Simulation summary

Task: estimate the optB88-vdW//r2SCAN+rVV10 result for the reaction [C2HN3]H* + RuO4 → [C2HN3]ORuO2(OH)* at a full inhibitor layer of 1,2,4-triazole (bound by triazole + OH* → C2H2N3* + H2O; 3.4 per nm²), less one molecule per cell, on non-crystalline SiO2 with 4.1 surface OH groups per square nanometer (1.45 nm² cell) (remark: not checked against measurements; from a constrained structure, not a true saddle; one patch of a glass that a learned potential made; the slab has a lower form).
Answer: transition-state energy (relative to the separated reactants) 0.52 eV and activation barrier (from the adsorbed state) 1.10 eV

Q: What does optB88-vdW//r2SCAN+rVV10 give for the reaction Ru(dmpd)2 → C14H21Ru* + H* (by C-H scission; Ru(dmpd)2 = bis(2,4-dimethylpentadienyl)ruthenium) on bare Ru(0001) slab (1.01 nm² cell) (remark: r2SCAN+rVV10 missed its lab check on barriers; crowded by its periodic images)?
A: The transition-state energy (relative to the separated reactants) is -2.60 eV.

Q: What does r2SCAN+rVV10 give for the reaction N-H* + HfCl4 → N-HfCl3* + HCl at a full inhibitor layer of HCOOH (bound by HCOOH + NH2* → CHO2* + NH3; 4.3 per nm²) on amorphous Si3N4 with 4.3×10¹⁴ cm⁻² NH2 and 4.3×10¹⁴ cm⁻² NH (1.16 nm² cell) (remark: not checked against measurements; its edge-sharing tetrahedra may be unusually reactive; one patch of a glass that a learned potential made; the slab has a lower form)?
A: The transition-state energy (relative to the separated reactants) is 0.25 eV, the activation barrier (from the adsorbed state) is 1.89 eV, the shift of the transition-state energy by the inhibitor (inhibited less uninhibited surface, each at its best site) is 1.54 eV and the reaction energy (from the separated reactants to the separated products) is 0.25 eV.

Task: estimate the rev-vdW-DF2//r2SCAN+rVV10 result for the reaction [CH3O3S]* + MoCl5 → Cl* + [CH3O3S]MoCl4* at a full inhibitor layer of methanesulfonic acid (bound by MeSO3H → CH3SO3* + ½ H2; 6.1 per nm²) on bare W(110) slab (1.48 nm² cell) (remark: not checked against measurements; from a constrained structure, not a true saddle).
Answer: transition-state energy (relative to the separated reactants) 2.97 eV

Task: estimate the rev-vdW-DF2 on r2SCAN+rVV10 geometries result for the reaction Al-O + H2S → Al-SH + H-O of one molecule with one Al-O bond in amorphous Al2O3 (lowest found in a search over such bonds) (remark: barely checked against measurements; a learned potential made the glass; probably about 0.2 eV too low, to judge by coupled cluster on molecules; the search is unsure in glasses with a metal; the molecule may have easier ways to react; the attacked bond doesn't fully break; a higher saddle may lie on the way).
Answer: transition-state energy (relative to the free gas and the empty glass) 0.96 eV